First-principles data

Formula; Case; Functional; Remark; Result
a free-standing (111) film of 5 cation layers cut from monoclinic (P21/c) HfO2; with 2 × (O replaced by 2 F) on each face per 49 Å² cell; one-shot HSE06 on r2SCAN+rVV10 orbitals and geometries; not checked against measurements; "E_surf (mean of both faces, relative to the crystal and free HF and H2O at 0 K) 0.04 J/m²; energy above the monoclinic bulk (space group P21/c), with HF and H2O referenced to the free molecules at 0 K 11.0 meV per cation; surface reaction energy for HF on the bare film, per O swapped for 2 F with H2O eliminated (negative if downhill) -1.993 eV; ionisation potential shift relative to the clean slab (measured from the bulk valence band maximum, averaged over the two faces) 1.18 eV"
free-standing (110) slab of monoclinic (P21/c) ZrO2 with 8 cation layers; O → 2 F substitution, 3 per 39 Å² on each side; r2SCAN+rVV10; not checked against measurements; "E_surf (mean of both faces, relative to the crystal and free HF and H2O at 0 K) -0.77 J/m²; energy above the monoclinic bulk (space group P21/c), with HF and H2O referenced to the free molecules at 0 K -232.6 meV per cation; surface reaction energy for HF on the bare film, per O swapped for 2 F with H2O eliminated (negative if downhill) -1.993 eV; magnitude of the vacuum potential step across the slab 0.00 eV; ionisation potential shift relative to the clean slab (measured from the bulk valence band maximum, averaged over the two faces) 3.64 eV"
free-standing (001) slab of monoclinic (P21/c) Hf0.5Zr0.5O2 with 4 cation layers; Hf and Zr alternating from plane to plane, clean and uncapped; PBEsol on r2SCAN+rVV10 geometries; not checked against measurements; "E_surf (mean of both faces) 1.60 J/m²; ΔE vs. bulk monoclinic (P21/c) 662.7 meV per cation; energy of the parent bulk crystal relative to the bulk monoclinic (P21/c) phase 0.1 meV per cation; magnitude of the vacuum potential step across the slab 0.05 eV"